{"formula": "platinum interstitial in amorphous Al2O3", "case": "charge state q = +4, electron chemical potential at midgap, average over the cells' most stable sites", "xc": "r2SCAN+rVV10 on r2SCAN geometries", "remark": "not checked against measurements; a learned potential made the glass; charge or spin leaves the guest in some cells; an electronic state is unsure", "solution energy (against bulk Pt) [eV]": 9.10, "solution energy (against a free Pt atom) [eV]": 2.99}
{"formula": "SnF4(001) facet", "case": "reaction Sn(NMe3)* + 4 F* → Sn vacancy + SnF4(NMe3)(g) at a top Sn atom (originally bonded to 6 F), cell area 1.65 nm²", "xc": "ωB97M-V//r2SCAN+rVV10", "remark": "not checked against measurements", "desorption energy of the etch product [eV]": 4.64}
{"formula": "initially adsorbate-free p(2×2) asymmetric-dimer Si(100) slab with F added at an areal density of 13.5 nm⁻²", "case": "one impact of a neutral 35 eV Ar atom, perpendicular incidence, path 0.72 Å from F lying 1.0 Å above the top and 1.81 Å from Si lying 0.2 Å below the top, slab temperature 0 K", "xc": "PBEsol on r2SCAN geometries", "remark": "not checked against measurements; one trajectory, not a mean", "lasting energy change (of the relaxed slab and whatever left it, at rest, over the untouched slab and the free projectile) [eV]": 5.02}
{"formula": "gaseous Ir(CH3O)2F4", "xc": "ωB97M-V//ωB97X-D3(BJ)", "remark": "the doublet is spin-contaminated, so the true gap may be twice this; strong spin-orbit coupling is left out", "energy of the doublet relative to the quartet [kJ/mol]": 21.6}
{"formula": "reaction Si3H8* + F* → SiH3SiH2SiH2* + HF* on Si-terminated MnP-type RhSi(011) (axes b < a < c) precovered with 10.1 F per nm²", "case": "A = 1.58 nm²", "xc": "optB88-vdW//rev-vdW-DF2", "remark": "the same calculation in rev-vdW-DF2 missed its lab check on clean surfaces' barriers; the layer has a lower arrangement that the search missed; the surface itself rearranges; the layer rearranges into a lower form than its reference; may include a further rebuilding of the surface; only an estimate, as no saddle converged; it binds differently on the clean surface; the clean surface's value is doubtful", "energy of the transition state less that on the clean surface, both relative to the gas [eV]": 1.40}
{"formula": "pristine monoclinic ZrO2(-111)", "case": "surface Zr atom (bonded to 6 O, and to I of the adsorbate; 1.3 Å below the adsorbate-free surface's top heavy atom) beside reacted HI (split into I (on Zr) and H (on O)), θ = 0.75 nm⁻²", "xc": "PBEsol ΔSCF on r2SCAN+rVV10 geometries", "remark": "its lab check passed, but had no case like this; its calibration, in a metal, may not carry over; other products may be lower; less sure for a transition metal in a compound", "core-level Zr 3d5/2 binding energy (from the vacuum level of the adsorbate-free surface, calibrated to one measured line) [eV]": 186.37}
{"formula": "clean (1-102) face of Al2O3 in the alpha phase", "case": "surface Al atom (bonded to 5 O, and to O of the adsorbate; 0.2 Å below the adsorbate-free surface's top heavy atom; Al-O 1.78 to 2.03 Å, Al-adsorbate O 1.81 Å) beside reacted acetylacetone (enol) (split into C5H7O2 (on Al) and H (on O)), θ = 0.82 nm⁻²", "xc": "PBEsol ΔSCF on r2SCAN+rVV10 geometries", "remark": "its calibration, in a metal, may not carry over; other products may be lower", "core-level Al 2p3/2 binding energy (from the vacuum level of the adsorbate-free surface, calibrated to one measured line) [eV]": 79.26}
{"formula": "the gas-phase dissociative ionization e⁻ + Nb(NMe2)2 → Nb(NMe2) + NMe2⁺ (rearranged) + 2 e⁻", "xc": "ωB97M-V//ωB97X-D3(BJ)", "remark": "not checked against measurements", "thermochemical threshold energy at 0 K [eV]": 9.29}
{"formula": "inward diffusion of H at the Si/Ti-terminated TiSi(210) surface", "case": "axes b < c < a, the most weakly bound atom of an adsorbed layer of 10.3 H atoms/nm² (10 per cell), with the others left on the surface, from its most stable site on the surface to that up to 2.15 Å deep", "xc": "r2SCAN+rVV10 on rescaled rev-vdW-DF2 geometries", "remark": "not checked against measurements; the saddle leads to a state with another adatom moved", "overall barrier (without zero-point energy) [eV]": 0.66}
{"formula": "A-type La2O3", "case": "C_O, spin magnetic moments of 2 and 1 μB in charge states 0 and -1, respectively", "xc": "HISS", "remark": "such values missed their lab check", "emission width at 0 K (electron capture at charge 0) [eV]": 0.42}
{"formula": "Ni2Al3", "sg": "P-3m1, trigonal", "case": "Re_Al, lowest-energy inequivalent site", "xc": "PBEsol on r2SCAN geometries", "remark": "not checked against measurements", "solution energy (against bulk Re and bulk Al) [eV]": 2.59}
{"formula": "cubic Y2O3", "sg": "Ia-3, cubic", "case": "nearest-neighbor N_O–Al_Y pair, charge -1, on the Y site with 6 O at 2.25 to 2.33 Å, atom: N with 1 Al at 1.91 Å and 3 Y at 2.32 to 2.38 Å, part of the defect", "xc": "PBEsol ΔSCF on r2SCAN geometries", "remark": "such values missed their lab check", "core-level N 1s binding-energy shift (relative to N on O's site at charge -1) [eV]": 0.29}
{"formula": "amorphous ternary oxide containing indium and zinc in a mole ratio of 2 to 1", "case": "O atom (neighbours Zn at 2.04 Å (which has 4 O), In at 2.17 Å (5 O), In at 2.18 Å (5 O), In at 2.50 Å (5 O); 2.21 Å from the defect) at an O vacancy (charge +2; the missing O was bonded to 3 In and 1 Zn; nearest metals Zn at 2.1 Å, In at 2.4 Å, In at 2.5 Å, In at 3.0 Å and Zn at 3.7 Å), broadened by 1 eV, energy scale aligned to the experimental peak of ZnO", "xc": "r2SCAN with a full core hole", "remark": "not checked against measurements; a learned potential made the glass; includes a lasting rearrangement of the glass", "peak cross-section of the O K-edge absorption (1st of 3 peaks) [Mb]": 1.00, "peak cross-section of the O K-edge absorption (2nd of 3 peaks) [Mb]": 0.81, "peak cross-section of the O K-edge absorption (3rd of 3 peaks) [Mb]": 0.63}
{"formula": "the aqueous reaction H2O2 + Hf(OH)(OSiH3)3 → Hf(OH)(OOH)(OSiH3)2 + SiH3(OH)", "case": "undissociated molecules at 1 mol/L in pure water, no explicit solvent", "xc": "DLPNO-CCSD(T)/CBS//B3LYP-D4 plus ωB97M-V/SMD solvation", "remark": "checked against only a few measurements", "Gibbs energy of reaction at 25 °C [kJ/mol]": 10.5}
{"formula": "HfZrO4", "sg": "Pc", "case": "F on O's site next to La on Hf's site, polar orthorhombic phase, Hf and Zr in alternate (001) planes, charge -1, spin 1/2, on the O site with 1 Hf and 2 Zr at a mean 2.11 Å, about C1 symmetry, nucleus: Zr with 6 O at 2.10 to 2.40 Å and 1 F at 2.16 Å, with the most spin", "xc": "DFT-HSE06", "remark": "hardly checked against measurements for such a metal; much of the isotropic part may be the PAW potential's error; the isotropic part is numerically unsure by about 3 MHz; the orbital term is left out, and may be large; the isotropic part lacks core polarization", "principal ⁹¹Zr hyperfine value (smallest in size) [MHz]": 43.1, "principal ⁹¹Zr hyperfine value (middle in size) [MHz]": 74.0, "principal ⁹¹Zr hyperfine value (largest in size) [MHz]": 93.4}
{"formula": "regular Si-Si bond with added F near the SiO2/Si(001) interface (model 2)", "case": "z = 1.9 Å into Si, with z = 0 at interface 1", "xc": "HISS", "remark": "one site in one model; not checked against measurements", "passivation reaction energy (negative if exothermic) exchanging atoms with F2 molecules (Fermi level at mid-gap of Si) [eV]": -3.66, "passivation reaction energy (negative if exothermic) from HF, releasing 1/2 H2 (Fermi level at mid-gap of Si) [eV]": -0.62}
{"formula": "vanadium on Mo's site beside O on Se's site in free-standing monolayer 2H-MoSe2", "xc": "rev-vdW-DF2", "remark": "not checked against measurements", "binding energy (positive if they attract) (between neutral defects) [eV]": 0.17}
{"formula": "dissociation of adsorbed SiBrCl2 to adsorbed SiBrCl and Cl on Sc/Si-terminated ScSi(010) (unit cell with c < a < b)", "xc": "rev-vdW-DF2", "remark": "this method missed its lab check; the barrier may be too low, as DFT didn't follow the whole path", "activation barrier from the adsorbed reactant [eV]": 0.08}
{"formula": "MgZnO2 (Pmc2₁) with 3.12% Ce on the Zn site, 6.6×10²⁰ Ce atoms/cm³", "case": "ordered alloy, neutral dopants in a periodic supercell, undoped r2SCAN lattice parameters, without SOC", "xc": "TASK on r2SCAN geometries", "remark": "not checked against measurements", "mean energy of the minority-spin Ce f level in the conduction band (above the valence band edge) [eV]": 5.86, "bottom of the minority-spin Ce f level in the conduction band (above the valence band edge) [eV]": 5.49, "top of the minority-spin Ce f level in the conduction band (above the valence band edge) [eV]": 6.33, "filling of the minority-spin Ce f level in the conduction band [%]": 0.0, "share on Ce of the minority-spin Ce f level in the conduction band [%]": 82}
{"formula": "4H-SiC(000-1) with one H on each top C atom, after adsorbing 1.0 O per nm²", "case": "cell area 0.98 nm²", "xc": "r2SCAN+rVV10", "remark": "a rebuilt layer, which a real surface needn't reach; on the hexagonally stacked one of this polytype's two terraces; this method missed its lab check on level shifts", "shift of the vacuum level from the unmodified surface (against the potential deep in the slab) [eV]": 0.40}
{"formula": "dissociation of adsorbed HCHO into CH2* and O* on Ru(0001) bearing 2.9 trimethylenemethane per nm²", "case": "1.02 nm² cell, tmm: trimethylenemethane", "xc": "harmonic transition-state theory on optB88-vdW//rev-vdW-DF2", "remark": "the same calculation in rev-vdW-DF2 missed its lab check on clean surfaces' barriers", "log10 of the forward rate constant in s⁻¹ (200 °C)": 2.0, "log10 of the forward rate constant in s⁻¹ (300 °C)": 3.9, "log10 of the forward rate constant in s⁻¹ (400 °C)": 5.3, "log10 of the backward rate constant in s⁻¹ (300 °C, per site at unit coverages)": -3.6}
{"formula": "Nb", "sg": "Im-3m", "case": "Ti-O pair (Ti on Nb's site and interstitial O), 108-site supercell, 3.69 Å apart, sharing 2 host neighbours, O beside 6 Nb", "xc": "RPBE on rescaled r2SCAN geometries", "remark": "not checked against measurements", "binding energy (positive if they attract) [eV]": 0.003}
{"formula": "reaction SiN(C(CH3)(NCH(CH3)2))(CH(CH3)2)* → iPr-amd* + Si* on Ni/Si-terminated NiSi(010) (axes b < a < c)", "case": "iPr-amd: N,N'-diisopropylacetamidinate", "xc": "RPBE//rev-vdW-DF2", "remark": "the surface itself rearranges; may include a sideways shift of the top layer, which this method favours", "activation barrier from the adsorbed reactant [eV]": 0.67}
{"formula": "dissociation of Al(N(CH3)2)3F* into Al(N(CH3)2)3* and F* on Al/Ru-terminated RuAl(110)", "xc": "rev-vdW-DF2", "remark": "a much lower path may exist", "Al-F distance in the transition state (breaking bond) [Å]": 2.43, "magnitude of the transition state's imaginary frequency (rigid slab) [cm-1]": 86, "net Bader charge on the adsorbate in the transition state [e]": -0.80, "zero-point correction to the forward barrier [eV]": -0.10}